A surface O atom (bonded to H and Si, and to Hf of the adsorbate; level with the adsorbate-free surface's top heavy atom) beside the adsorbed product of the step Hf-O-H* + Ti(OMe)4 → Hf-O-Ti(OMe)3* + MeOH (earlier: HfCl4 binds at O-H and loses Cl as HCl, then H2O replaces the grafted group's Cl with OH, releasing HCl (three times)) on SiO$_2$(101) (α-cristobalite, single SiOH: 4.9 nm⁻²) (θ = 0.61 nm⁻²) was studied in r2SCAN ΔSCF on r2SCAN+rVV10 geometries (remark: its lab check passed, but had no case like this; the product may have lower forms), where its core-level O 1s binding energy (from the vacuum level of the adsorbate-free surface, calibrated to one measured line) equals 539.40 eV, its core-level O 1s binding-energy shift (relative to the substrate's own line) equals 1.43 eV, its initial-state part of the O 1s shift (relative to the substrate's own line) equals 1.22 eV and its final-state (screening) part of the O 1s shift (relative to the substrate's own line) equals 0.21 eV.
Within PBEsol ΔSCF on r2SCAN+rVV10 geometries, a surface O atom (bonded to 3 Hf; 4.7 Å below the adsorbate-free surface's top heavy atom; one of 3 alike) beside intact adsorbed aniline on fluorinated monoclinic HfO2(-111), with 18.3 F per nm² (coverage 0.76 per nm²) (remark: its lab check passed, but had no case like this; the surface is metastable, as it has a lower form; a bond of the surface opens) is found to have a core-level O 1s binding energy (from the vacuum level of the adsorbate-free surface, calibrated to one measured line) of 537.37 eV and a core-level O 1s binding-energy shift (relative to the substrate's own line) of -0.46 eV.
Within r2SCAN ΔSCF on r2SCAN+rVV10 geometries, a surface O atom (bonded to H and Al, and to Si of the adsorbate; donating an H bond to Cl; 0.5 Å below the adsorbate-free surface's top heavy atom) beside reacted SiMe2Cl2 (split into C2H6ClSi (on O) and Cl (with no bond to the surface)) on amorphous Al2O3 with 7.2 OH per nm² (coverage 0.90 per nm²) (remark: its lab check passed, but had no case like this; one small patch, and a learned potential made the glass; the surface is metastable, as it has a lower form; other products may be lower) is found to have a core-level O 1s binding energy (from the vacuum level of the adsorbate-free surface, calibrated to one measured line) of 538.10 eV, a core-level O 1s binding-energy shift (relative to the substrate's own line) of 2.07 eV, an initial-state part of the O 1s shift (relative to the substrate's own line) of 1.65 eV and a final-state (screening) part of the O 1s shift (relative to the substrate's own line) of 0.42 eV.